First-principles data

formula & symmetry & system & method & result \\
\hline
1T-PtSSe & - & free-standing 2D crystal, 5 layers & PBE+D3(BJ) & mean nearest-neighbor separation 2.450 Å; z$_{max}$ − z$_{min}$ of the atomic positions 21.55 Å; avg. interlayer spacing 4.757 Å \\
GdFe$_{2}$Ge$_{2}$(100) slab & I4/mmm, tetragonal & 8.0 Å film & DFT (PBEsol) & mean nearest-neighbor separation 2.428 Å; film thickness (nucleus to nucleus) 6.579 Å; shortest interatomic distance d$_{min}$ 2.309 Å \\
Hg2PBr & R3m & (11-20) surface, 8.7 Å film & DFT (PBE) & mean nearest-neighbor separation 2.478 Å; film thickness (nucleus to nucleus) 7.308 Å; shortest interatomic distance d$_{min}$ 2.395 Å \\
TaNbCTe & Imm2 & (100) surface, 8.0 Å film & DFT (PBE) & mean nearest-neighbor separation 2.313 Å; film thickness (nucleus to nucleus) 7.680 Å; shortest interatomic distance d$_{min}$ 1.982 Å \\
MgZnO$_{2}$(11$\bar{2}$0) slab & P3m1, trigonal & 4.9 Å film & DFT (PBE) & mean nearest-neighbor separation 1.925 Å; film thickness (nucleus to nucleus) 3.321 Å; shortest interatomic distance d$_{min}$ 1.884 Å \\
PdSeS(100) slab & Pca2$_{1}$, orthorhombic & 5.8 Å film & DFT (PBE) & mean nearest-neighbor separation 2.285 Å; film thickness (nucleus to nucleus) 4.202 Å; shortest interatomic distance d$_{min}$ 2.279 Å \\
GaBi & - & (110)-cut slab, about 9 Å thick, with As for the outermost Bi & DFT (PBEsol) & mean nearest-neighbor separation 2.556 Å; z$_{max}$ − z$_{min}$ of the atomic positions 6.558 Å; distance from a substituted site to the nearest host atom in the film 2.458 Å \\
GeO$_{2}$ & - & (101)-cut slab, about 7 Å thick, with Se for the outermost O & DFT-LDA & mean nearest-neighbor separation 1.969 Å; z$_{max}$ − z$_{min}$ of the atomic positions 7.829 Å; distance from a substituted site to the nearest host atom in the film 2.340 Å \\